DFT results

formula; symmetry; case; theory; enthalpy of formation [eV/atom]
Mo2S3Te; P21/m; sheet, 1 layer; PET-MAD-S 1.6+D3(BJ) (machine-learned potential); -0.77
Sn2Si2SSe7; P1; -; PBE; -0.40
TiZr3HfN5; R3m; -; r2SCAN; -1.91
Ge2SeTe; P21/m; sheet, 1-layer; rev-vdW-DF2; -0.09